First-principles data

- Nb3WC4 (space group R-3m), (11-20) surface, 4.7 Å film: HSE12 density of states within about 0.2 eV of the Fermi level 0.364 states/eV per atom
- monoclinic Mg2PdAu6 (0 1 0) (space group No. 12), 7.9 Å thick: PBEsol (remark: doubtful) density of states within about 0.2 eV of the Fermi level 0.350 states/eV per atom
- Ag2H2F5 (space group Immm), (010) surface, 7.2 Å film: r2SCAN+SOC density of states within about 0.2 eV of the Fermi level 0.567 states/eV per atom
- V7Si (space group I4/mmm), (100) surface, 4.2 Å film: PBEsol density of states within about 0.2 eV of the Fermi level 1.167 states/eV per atom
- rhombohedral MnFe3Co3 (11-20) (space group No. 160), 3.7 Å thick: PBEsol (remark: doubtful) density of states within about 0.2 eV of the Fermi level 1.180 states/eV per atom, spin polarisation near the Fermi level -55.06 %, largest spin moment on one atom 3.465 μB
- orthorhombic Hf3NiGe2 (1 0 0) (space group No. 62), 10.6 Å thick: HSE06 density of states within about 0.2 eV of the Fermi level 0.376 states/eV per atom
- orthorhombic Hf2TaNbGe2 (space group No. 71): vdW-DF-cx density of states within about 0.2 eV of the Fermi level 0.477 states/eV per atom
- tetragonal Co4Ga3Al (1 1 0) (space group No. 123), 10.0 Å thick: HSE06 density of states within about 0.2 eV of the Fermi level 0.366 states/eV per atom
- tetragonal SrAg3Ga (1 0 0) (space group No. 107), 9.4 Å thick: r2SCAN+SOC (remark: doubtful) density of states within about 0.2 eV of the Fermi level 0.362 states/eV per atom
- tetragonal Ag2In2Sn (space group No. 127): HSE06 (remark: doubtful) density of states within about 0.2 eV of the Fermi level 0.377 states/eV per atom
- Ag5Al3 (space group C2/m): r2SCAN density of states within about 0.2 eV of the Fermi level 0.240 states/eV per atom
- tetragonal RuIr4 (1 1 0) (space group No. 87), 17.1 Å thick: HSE06 density of states within about 0.2 eV of the Fermi level 0.773 states/eV per atom
- cubic IrRhZnGa (1 1 0) (space group No. 216), 8.5 Å thick: rev-vdW-DF2 (remark: doubtful) density of states within about 0.2 eV of the Fermi level 0.556 states/eV per atom
- tetragonal Ti5AlSb2 (1 0 1) (space group No. 140), 6.9 Å thick: HSE06 density of states within about 0.2 eV of the Fermi level 0.580 states/eV per atom
- Sc4GaC2Sb (space group P-6m2): r2SCAN+SOC density of states within about 0.2 eV of the Fermi level 0.253 states/eV per atom
- orthorhombic MgRuIn2 (space group No. 63): r2SCAN density of states within about 0.2 eV of the Fermi level 0.277 states/eV per atom